DFT results

When Hg<sub>3</sub>ZnSe<sub>2</sub>S<sub>2</sub> (Pm) is calculated with PET-MAD-S 1.6 (machine-learned potential), the bulk modulus B<sub>0</sub> is 53 GPa.

When Fe<sub>2</sub>Co<sub>2</sub>PtNi (Amm2) is calculated with MACE-MPA-0 (machine-learned potential), the bulk modulus B<sub>0</sub> is 184 GPa.

We ran MACE-MPA-0+D3(BJ) (machine-learned potential) on InSb3Se3Te3 (Cm) and found that its bulk modulus B<sub>0</sub> is 36 GPa.

We ran PET-MAD-S 1.6+D3(BJ) (machine-learned potential) on cubic perovskite MgRbF<sub>3</sub> (Pm-3m) and found that its bulk modulus B<sub>0</sub> is 77 GPa.

We ran SevenNet-l3i5+D3(BJ) (machine-learned potential) on WMoSe<sub>3</sub>Te (C2/m) and found that its bulk modulus B<sub>0</sub> is 51 GPa.

We ran PET-OMat-S (machine-learned potential) on BaZn<sub>2</sub>Ga<sub>2</sub> (P4/nmm) and found that its bulk modulus B<sub>0</sub> is 43 GPa.

When Hf<sub>3</sub>Ti<sub>2</sub>N<sub>5</sub> (Immm) is calculated with PET-OMAD-S (machine-learned potential), the bulk modulus B<sub>0</sub> is 268 GPa.

We ran PET-OMat-S (machine-learned potential) on TiTaGe<sub>2</sub> (Amm2) (remark: doubtful) and found that its bulk modulus B<sub>0</sub> is 139 GPa.

When GaAlBiAs (I2<sub>1</sub>2<sub>1</sub>2<sub>1</sub>) is calculated with PET-OMat-S (machine-learned potential), the bulk modulus B<sub>0</sub> is 46 GPa.

When NaLaCd<sub>4</sub>P<sub>4</sub> (P2/m) is calculated with SevenNet-0 (machine-learned potential), the bulk modulus B<sub>0</sub> is 54 GPa.

We ran MACE-MPA-0 (machine-learned potential) on MgZn<sub>4</sub>CdO<sub>6</sub> (P3m1) and found that its bulk modulus B<sub>0</sub> is 116 GPa.

When Al<sub>4</sub>AsP<sub>3</sub> (P-43m) is calculated with DFT-PBE, the bulk modulus B<sub>0</sub> is 79 GPa.